{"formula": "Ti4CO5", "sg": "P-1", "case": "Hf-for-Ti substitution (next to 1 C and 5 O), on 1 of 12 sublattice sites", "xc": "r²SCAN", "remark": "doubtful: two programs disagree under PBEsol", "ΔE_sub [eV]": -0.39}
{"formula": "VSn3S4Te4", "sg": "P3m1", "case": "As-for-S substitution (site 4 of 4), on 1 of 12 sublattice sites", "xc": "BEEF-vdW", "remark": "doubtful: it includes the strain energy of another functional's geometry", "ΔE_sub [eV]": 1.47}
{"formula": "Hf3Zr3C4N2", "sg": "P-3m1", "case": "S-for-N substitution, on 1 of 6 sublattice sites", "xc": "HSE", "ΔE_sub [eV]": 1.45}
{"formula": "cotunnite HfO2", "case": "In-for-Hf substitution, on 1 of 8 sublattice sites", "xc": "r²SCAN+rVV10", "remark": "doubtful: it includes the strain energy of another functional's geometry", "ΔE_sub [eV]": 8.13}
{"formula": "Ga5AlNP5", "sg": "Pm", "case": "Zn-for-Ga substitution (site 4 of 5), on 1 of 10 sublattice sites", "xc": "AM05", "remark": "doubtful: it includes the strain energy of another functional's geometry", "ΔE_sub [eV]": 1.19}
{"formula": "Ta4Nb4AsP7", "sg": "Cm", "case": "Zr-for-Ta substitution (site 2 of 4), on 1 of 8 sublattice sites", "xc": "r²SCAN+SOC", "remark": "doubtful: it includes the strain energy of another functional's geometry", "ΔE_sub [eV]": -0.46}
{"formula": "fergusonite LaNbO4", "case": "Ca-for-La substitution, on 1 of 4 sublattice sites", "xc": "BEEF-vdW", "remark": "doubtful: it includes the strain energy of another functional's geometry", "ΔE_sub [eV]": 3.92}
{"formula": "CoNi2Ga3", "sg": "P4/mmm", "case": "Mn substituting for Co, 1 in 4", "xc": "GGA-PBEsol", "ΔE_sub [eV]": 0.57}
{"formula": "C40 TaSi2", "case": "La-for-Ta substitution, on 1 of 18 sublattice sites", "xc": "r²SCAN", "ΔE_sub [eV]": 4.09}
{"formula": "CdSn2Te3", "sg": "I4/mmm", "case": "Ge-for-Sn substitution, on 1 of 10 sublattice sites", "xc": "DFT-LDA", "remark": "doubtful: it includes the strain energy of another functional's geometry", "ΔE_sub [eV]": 0.36}
{"formula": "Sn2Si5", "sg": "P1", "case": "Ge-for-Si substitution (site 7 of 10), on 1 of 20 sublattice sites", "xc": "r²SCAN", "ΔE_sub [eV]": -0.03}
{"formula": "ZrAuGaSn", "sg": "Pmmm", "case": "Tl-for-Ga substitution, on 1 of 8 sublattice sites", "xc": "r²SCAN+D3(BJ)", "ΔE_sub [eV]": 0.92}
{"formula": "Ti2Pt3Zn2", "sg": "R-3m", "case": "Ga-for-Zn substitution, on 1 of 8 sublattice sites", "xc": "rev-vdW-DF2", "remark": "doubtful: it includes the strain energy of another functional's geometry", "ΔE_sub [eV]": -0.01}
{"formula": "Sn3Pt2S8Se2", "sg": "P3m1", "case": "Sb-for-S substitution (site 5 of 8), on 1 of 24 sublattice sites", "xc": "HSE06+D3(BJ)", "remark": "doubtful: it includes the strain energy of another functional's geometry", "ΔE_sub [eV]": 1.00}
{"formula": "Sr2Pd3GaGe4", "sg": "C222", "case": "Ca substituting for Sr, 1 in 6", "xc": "N12", "remark": "doubtful: it includes the strain energy of another functional's geometry", "ΔE_sub [eV]": 0.08}
{"formula": "H2CuSe2O6", "sg": "P21/c", "case": "Al-for-Cu substitution, on 1 of 4 sublattice sites", "xc": "PET-OMat-S (machine-learned potential)", "remark": "not the ground state", "ΔE_sub [eV]": -5.34}